Computed values

CH3OH(ads) → CH3O(ads) + H(ads) on acetylacetonate-covered Rh(111) (1.9 ligands/nm²), 1.57 nm² cell, acac: acetylacetonate by harmonic transition-state theory on RPBE//rev-vdW-DF2 (remark: the barrier may be too high, as the path starts above the reactants' lowest state) => log10 of the forward rate constant in s⁻¹ (200 °C) 2.3, log10 of the forward rate constant in s⁻¹ (300 °C) 4.3, log10 of the forward rate constant in s⁻¹ (400 °C) 5.7, log10 of the backward rate constant in s⁻¹ (300 °C, per site at unit coverages) 4.8
reaction of adsorbed hfac with adsorbed NH3 to give adsorbed Hhfac and adsorbed NH2 on Ir(100), Hhfac: hexafluoroacetylacetone (enol), hfac: hexafluoroacetylacetonate by harmonic transition-state theory on optB88-vdW//rev-vdW-DF2 (remark: the same calculation in rev-vdW-DF2 missed its lab check on barriers; a lower minimum lies just before the saddle) => log10 of the forward rate constant in s⁻¹ (200 °C, per site at unit coverages) 2.8, log10 of the forward rate constant in s⁻¹ (300 °C, per site at unit coverages) 4.4, log10 of the forward rate constant in s⁻¹ (400 °C, per site at unit coverages) 5.5
the reaction CH4* → CH3* + H* on Ru(10-15) precovered with 7.4 CH3 per nm², 1.35 nm² cell by harmonic transition-state theory on RPBE//rev-vdW-DF2 (remark: the reactant is unbound in this method, so this means little) => log10 of the forward rate constant in s⁻¹ (200 °C) -4.3, log10 of the forward rate constant in s⁻¹ (300 °C) -1.7, log10 of the forward rate constant in s⁻¹ (400 °C) 0.2
the reaction Co(CH2CHCH)* → Co* + CH2CHCH* on Co/Si-terminated CoSi2(110) by harmonic transition-state theory on optB88-vdW//rev-vdW-DF2 (remark: the same calculation in rev-vdW-DF2 missed its lab check on barriers; the barrier may be far too high, as the top wasn't joined to the reactant; no saddle, as the path falls straight to the products) => log10 of the forward rate constant in s⁻¹ (200 °C) 8.8, log10 of the forward rate constant in s⁻¹ (300 °C) 9.6, log10 of the forward rate constant in s⁻¹ (400 °C) 10.1, log10 of the backward rate constant in s⁻¹ (300 °C, per site at unit coverages) 3.4